{"formula": "amorphous Ru50Zr50 with one Ru atom replaced by P", "case": "site-averaged", "xc": "r²SCAN", "remark": "a learned potential made the glass", "Bader charge of P [e]": -1.35, "Bader volume of P [Å³]": 20.0, "magnetic moment of P [μB]": 0, "distance from P to its nearest atom [Å]": 2.51}
{"formula": "a-In-Ga-O (cation ratio In:Ga = 2:1)", "case": "O atom (neighbours Ga at 1.92 Å (which has 5 O), In at 2.09 Å (5 O), In at 2.18 Å (6 O)), melt-quench model no. 4, without defects, 1 eV smearing, energy calibration from the experimental ZnO peak position", "xc": "r2SCAN with a full core hole", "remark": "not checked against measurements; a learned potential made the glass", "peak cross-section of the O K-edge absorption (1st of 2 peaks) [Mb]": 0.78, "peak cross-section of the O K-edge absorption (2nd of 2 peaks) [Mb]": 1.01}
{"formula": "a-In-Ga-O (cation ratio In:Ga = 1:2)", "case": "O atom (bonded to 1 In and 3 Ga; 2.88 Å from the defect) at an O vacancy (charge 0; the missing O was bonded to 2 In and 1 Ga; nearest metals In at 1.6 Å, Ga at 1.8 Å, In at 2.7 Å, Ga at 3.0 Å and Ga at 3.3 Å)", "xc": "HSE06 on r2SCAN geometries", "remark": "such values missed their lab check; a learned potential made the glass", "quadrupole coupling C_Q of ¹⁷O [MHz]": 2.46}
{"formula": "gaseous CoCp(NMe3)⁺", "case": "quartet, cation of: (cyclopentadienyl)(trimethylamine)cobalt", "xc": "B2GP-PLYP-D3(BJ)//ωB97X-D3(BJ)", "remark": "the doublet is spin-contaminated, so the true gap may differ much", "electronic energy of the doublet relative to the quartet [eV]": 0.66}
{"formula": "amorphous Al2O3 surface at a coverage of 7.2 F atoms per nm²", "case": "surface O atom (bonded to 3 Al; 3.7 Å below the adsorbate-free surface's top heavy atom) beside intact adsorbed GaEt3, θ = 0.90 nm⁻²", "xc": "HSE06 ΔSCF on r2SCAN+rVV10 geometries", "remark": "its lab check passed, but had no case like this; one small patch, and a learned potential made the glass; the surface is metastable, as it has a lower form; a bond of the surface opens", "core-level O 1s binding energy (from the vacuum level of the adsorbate-free surface, calibrated to one measured line) [eV]": 537.49, "core-level O 1s binding-energy shift (relative to the substrate's own line) [eV]": -0.23}
{"formula": "the product complex of the gas-phase abstraction Pt(CH3)2(cod) + F → Pt(cyclo[CH2CH2CHCHCH2CHCHCH])(CH3)2 + HF", "case": "doublet; cod: 1,5-cyclooctadiene", "xc": "ωB97X-D3(BJ)", "C-H distance (bond that the reaction breaks) [Å]": 2.94, "C-H Mayer bond order (bond that the reaction breaks)": 0.00, "F-H distance (bond that the reaction forms) [Å]": 0.95, "F-H Mayer bond order (bond that the reaction forms)": 0.85}
{"formula": "alpha-cristobalite SiO2 (101) surface carrying 4.9 × 10¹⁴ single silanols/cm²", "case": "band of the O-H stretch of hydrogen-bonded OH bonded to Si (the higher in wavenumber of 2 such; one mode per cell) at the reacting site after the step Hf-O-H* + GaMe3 → Hf-O-GaMe2* + CH4 (earlier: HfCl4 binds at O-H and loses Cl as HCl, then H2O replaces the grafted group's Cl with OH, releasing HCl (three times)), 1.6 nm² per periodic cell", "xc": "GGA-PBEsol", "remark": "not checked against measurements; the product may have lower forms; rough, from few k-points", "infrared intensity (per cell, summed over both in-plane directions) [km/mol]": 1500}
{"formula": "B out-diffusion at Si-terminated NiSi2(111)", "case": "from the preferred subsurface site in the top 2.58 Å to the preferred adsorption site, at 2.0 B atoms per nm²", "xc": "rev-vdW-DF2", "remark": "not checked against measurements; a host atom moved far off its site; metastable, as a structure with a displaced host atom lies lower; a lower route may have been missed; a lower minimum on the inner side makes the barrier from there higher; the saddle leads to a state with a displaced host atom", "overall barrier (without zero-point energy) [eV]": 0.34}
{"formula": "MgO (magnesium oxide)", "sg": "Fm-3m, No. 225", "case": "fluorine–titanium defect pair (F_O–Ti_Mg), charge 0, spin 3/2, about Cs symmetry, nucleus: Ti with 5 O at 2.22 to 2.23 Å and 1 F at 2.28 Å, part of the defect and with the most spin", "xc": "HSE06", "remark": "transition-metal guests' couplings missed their lab check; much of the isotropic part may be the PAW potential's error; the orbital term is left out, and may be large", "isotropic ⁴⁷Ti hyperfine coupling a [MHz]": 17.1}
{"formula": "diamond cubic Si", "sg": "Fd-3m, No. 227", "case": "platinum–oxygen defect pair (Pt_Si–O_i), N↑ − N↓ equivalent to 1 μB at q = +1 and 0 μB at q = 0", "xc": "r²SCAN", "remark": "one charge would lose its carrier to a band; such energies were too low in their lab check", "vertical emission energy if radiative (electron capture at charge +1) [eV]": 0.69, "vertical photoionization energy (hole release from charge +1) [eV]": 0.08}
{"formula": "Si2N2O", "sg": "Cmc21", "case": "Ti on Si's site, net spin 2 μB at charge -2 and 1 μB at charge -3, in a metastable form at charge -2", "xc": "r²SCAN", "remark": "one charge is never the lowest (negative U); this method missed its lab check", "transition level above valence band (-2/-3) [eV]": 3.32, "transition level below conduction band (-2/-3) [eV]": 2.31}
{"formula": "amorphous Ga2O3", "case": "O atom (bonded to 3 Ga; 2.47 Å from the defect) at interstitial H (charge +1; as a hydroxyl; nearest metals Ga at 2.5 Å, Ga at 2.5 Å, Ga at 2.7 Å, Ga at 2.9 Å and Ga at 3.1 Å)", "xc": "LAK on r2SCAN geometries", "remark": "such values missed their lab check; a learned potential made the glass", "quadrupole coupling C_Q of ¹⁷O [MHz]": 5.47}
{"formula": "oxygen-assisted abstraction Ir(CH2CHCH2)(CO)3* + O* → Ir(CH2CCH2)(CO)3* + OH* on Ir(111) precovered with 7.4 O per nm²", "case": "slab cell with a surface area of 1.61 nm²", "xc": "RPBE//rev-vdW-DF2", "remark": "a ligand is bound by another atom than usual; an adsorbed state may be short-lived; the barrier may be far too high, as the path may not begin at the reactant's lowest pose", "activation barrier from the separately adsorbed reactants [eV]": 1.65}
{"formula": "gas-phase ion-pair formation e⁻ + TiH(vinyl)3 → Ti(vinyl)3⁺ + H⁻ + e⁻", "xc": "PBE0-D3(BJ)//ωB97X-D3(BJ)", "remark": "not checked against measurements", "thermochemical threshold energy at 0 K [eV]": 7.97}
{"formula": "(001) facet of monoclinic-phase HfO2, fluorinated to 7.6 bridging F per nm²", "case": "C atom (bonded to 2 O) of intact adsorbed CO2, θ = 0.95 nm⁻²", "xc": "r2SCAN ΔSCF on r2SCAN+rVV10 geometries", "remark": "not checked against measurements; one of several forms of this termination; the surface is metastable, as it has a lower form", "initial-state part of the C 1s shift (relative to C bonded to 2 O in gaseous CO2) [eV]": 1.33}
{"formula": "wurtzite AlN", "sg": "P63mc", "case": "Li on Al's site next to Sc on Al's site, charge -2", "xc": "r²SCAN", "remark": "such values missed their lab check, which had only other elements", "initial-state Al 2p binding-energy shift from the perfect crystal (mean over 3 atoms 2.7 Å from the defect's centre) [eV]": -1.20, "initial-state Al 2p binding-energy shift from the perfect crystal (one atom 3.7 Å from the defect's centre) [eV]": -0.87, "initial-state Al 2p binding-energy shift from the perfect crystal (mean over 2 atoms 4.0 Å from the defect's centre) [eV]": -1.17, "initial-state Al 2p binding-energy shift from the perfect crystal (mean over 2 atoms 4.3 Å from the defect's centre) [eV]": -1.11}